DFT results

[PBE] In4AlGaSb6 (space group P3m1): average volume per atom = 34 A^3/atom
[B3PW91] WMoSTe₃ (space group P3m1) (remark: doubtful: the step to a band edge, which was taken from another method's bands, may not hold here): computed Eg = 1.0 eV